DFT results

According to r2SCAN, Be on Al's site in B2 NiAl (Pm-3m) (remark: not checked against measurements) has a principal value of the isotropic elastic dipole tensor, P (positive = expansive) of -5.7 eV.

At the r2SCAN level, a Zr dopant on a Ti site (ZrTi) in rock-salt TiC (remark: not checked against measurements) shows a principal value of the isotropic elastic dipole tensor, P (positive = expansive) of 10.5 eV.

At the RPBE level, an In dopant on a Sc site (InSc) in L12 Al3Sc (Pm-3m) (remark: not checked against measurements) shows a principal value of the isotropic elastic dipole tensor, P (positive = expansive) of 5.4 eV.

At the r2SCAN level, an In dopant on a Ru site (InRu) in CsCl-type RuAl (remark: not checked against measurements) shows a principal value of the isotropic elastic dipole tensor, P (positive = expansive) of 10.9 eV.